formula	system	theory	remark	result
HCOOH* → HCOO* + H* on Ir(211) precovered with 1.8 CH2CHCH2/nm²	1.09 nm² cell	harmonic transition-state theory on RPBE//rev-vdW-DF2	the barrier may be too low, as DFT didn't follow the whole path	log10 of the forward rate coefficient in s⁻¹ at 200 °C 13.0; log10 of the forward rate coefficient in s⁻¹ at 300 °C 13.1; log10 of the forward rate coefficient in s⁻¹ at 400 °C 13.1; log10 of the reverse reaction rate per site in s⁻¹ at unit coverages and 300 °C 2.4
reaction Si2H6* → 2 SiH3* on Ni-terminated δ-Ni2Si(100) (axes b < a < c) precovered with 5.7 CO per nm²	1.05 nm² cell	harmonic transition-state theory on RPBE//rev-vdW-DF2	an adsorbate has partly split; it may split as it lands; the layer rearranges into a higher form than its reference, and a lower one may exist	log10 of the forward rate coefficient in s⁻¹ at 200 °C 8.8; log10 of the forward rate coefficient in s⁻¹ at 300 °C 9.5; log10 of the forward rate coefficient in s⁻¹ at 400 °C 10.0
*CHCHO → *C2H2 + *O over Rh(100)	-	harmonic transition-state theory on optB88-vdW//rev-vdW-DF2	the same calculation in rev-vdW-DF2 missed its lab check on barriers	log10 of the forward rate coefficient in s⁻¹ at 200 °C 1.4; log10 of the forward rate coefficient in s⁻¹ at 300 °C 3.4; log10 of the forward rate coefficient in s⁻¹ at 400 °C 4.9; log10 of the reverse reaction rate per site in s⁻¹ at unit coverages and 300 °C -0.5
reaction Hf(NH)I4* + H* → Hf(NH)I3* + HI* on the Hf/N-terminated HfN(100) surface	-	harmonic transition-state theory on r2SCAN+rVV10//rev-vdW-DF2	the same calculation in rev-vdW-DF2 missed its lab check on barriers; a much lower path may exist; the path's real top is probably higher; only an estimate, as no saddle converged; a reactant or product has no intact minimum	200 °C forward rate constant per site at unit coverages, log10(k/s⁻¹) -13.0; 300 °C forward rate constant per site at unit coverages, log10(k/s⁻¹) -8.4; 400 °C forward rate constant per site at unit coverages, log10(k/s⁻¹) -5.2
surface reaction TiF4* → TiF3* + F* on the silicon-terminated (111) face of C54-phase TiSi2 at an initial N(CH3)2 coverage of 3.7 per nm²	1.36 nm² cell	harmonic transition-state theory on RPBE//rev-vdW-DF2	the saddle has no imaginary mode on a rigid slab; the surface itself rearranges; the layer rearranges into a higher form than its reference, and a lower one may exist; may be too fast, as any rise to the separated fragments isn't counted	log10 of the forward rate coefficient in s⁻¹ at 200 °C -5.6; log10 of the forward rate coefficient in s⁻¹ at 300 °C -2.8; log10 of the forward rate coefficient in s⁻¹ at 400 °C -0.9; log10 of the reactive sticking coefficient at 300 °C, neglecting site blocking by the layer -17.8
the reaction Mo(PhEt)2* → Mo(PhEt)* + PhEt* on Mo(110) precovered with 4.6 NH per nm²	1.75 nm² cell, PhEt: ethylbenzene	harmonic transition-state theory on optB88-vdW//rev-vdW-DF2	the same calculation in rev-vdW-DF2 missed its lab check on clean surfaces' barriers; the path may rise further; only an estimate, as no saddle converged; may be too fast, as any rise to the separated fragments isn't counted	log10 of the forward rate coefficient in s⁻¹ at 200 °C 0.5; log10 of the forward rate coefficient in s⁻¹ at 300 °C 2.6; log10 of the forward rate coefficient in s⁻¹ at 400 °C 4.0
the reaction PtF6* + Si(CH3)3* → PtF5* + SiF(CH3)3* on Pt(111)	-	harmonic transition-state theory on rev-vdW-DF2	this method missed its lab check on barriers; the saddle is only one stage's, and another may be higher; a lower minimum lies just before the saddle; DFT didn't follow the whole path	200 °C forward rate constant per site at unit coverages, log10(k/s⁻¹) 6.2; 300 °C forward rate constant per site at unit coverages, log10(k/s⁻¹) 7.2; 400 °C forward rate constant per site at unit coverages, log10(k/s⁻¹) 8.0
WOF4* dissociation into WOF3* and F* on the Si-terminated (112) surface of tetragonal WSi2 with 18.5 preadsorbed W atoms per nm²	1.24 nm² cell	harmonic transition-state theory on rev-vdW-DF2	this method missed its lab check on clean surfaces' barriers; an adsorbed state may be short-lived; it may split as it lands; the layer is metastable; only an estimate, as no saddle converged; may be too fast, as any rise to the separated fragments isn't counted	log10 of the forward rate coefficient in s⁻¹ at 200 °C 12.5; log10 of the forward rate coefficient in s⁻¹ at 300 °C 12.6; log10 of the forward rate coefficient in s⁻¹ at 400 °C 12.6
reaction Ru(CH3NC(CH3)NCH2)(Me-amd)(CO)2* → Ru(Me-amd)(CO)2* + CH3NC(CH3)NCH2* on Al/Ru-terminated RuAl(110)	Me-amd: N,N'-dimethylacetamidinate	harmonic transition-state theory on rev-vdW-DF2	this method missed its lab check on barriers; the barrier may be far too high, as the path may not begin at the reactant's lowest pose	log10 of the forward rate coefficient in s⁻¹ at 200 °C 3.4; log10 of the forward rate coefficient in s⁻¹ at 300 °C 5.1; log10 of the forward rate coefficient in s⁻¹ at 400 °C 6.3; log10 of the reverse reaction rate per site in s⁻¹ at unit coverages and 300 °C 0.2
reaction TiCpCl2* → TiCl2* + (Cp)* on Si-terminated TiSi(210) (axes b < c < a)	-	harmonic transition-state theory on rev-vdW-DF2	this method missed its lab check on barriers; DFT didn't follow the whole path	log10 of the forward rate coefficient in s⁻¹ at 200 °C 1.2; log10 of the forward rate coefficient in s⁻¹ at 300 °C 3.3; log10 of the forward rate coefficient in s⁻¹ at 400 °C 4.8; log10 of the reverse reaction rate per site in s⁻¹ at unit coverages and 300 °C 8.2
reaction OH* → H* + O* on Ru/Si-terminated CsCl-type RuSi(110) precovered with 13.4 O per nm²	0.97 nm² cell	harmonic transition-state theory on rev-vdW-DF2	this method missed its lab check on clean surfaces' barriers; the surface itself rearranges; the layer rearranges into a lower form than its reference; the layer has a lower arrangement that the search missed; the barrier may be too high, as the path starts above the reactants' lowest state; counts from the reactant's rearranged layer; the top may be too high, as its layer is in a higher form than the reactant's; may include a further rebuilding of the surface	log10 of the forward rate coefficient in s⁻¹ at 200 °C -6.0; log10 of the forward rate coefficient in s⁻¹ at 300 °C -2.8; log10 of the forward rate coefficient in s⁻¹ at 400 °C -0.6
surface reaction Al(N(CH3)2)Cl2(ads) → AlCl2(ads) + N(CH3)2(ads) on the Al termination of NiAl(100)	-	harmonic transition-state theory on r2SCAN+rVV10//rev-vdW-DF2	the same calculation in rev-vdW-DF2 missed its lab check on barriers	log10 of the forward rate coefficient in s⁻¹ at 200 °C 3.4; log10 of the forward rate coefficient in s⁻¹ at 300 °C 5.3; log10 of the forward rate coefficient in s⁻¹ at 400 °C 6.5; log10 of the reverse reaction rate per site in s⁻¹ at unit coverages and 300 °C 7.5; log₁₀ of the surface reaction probability per collision from the gas phase at 300 °C 0.0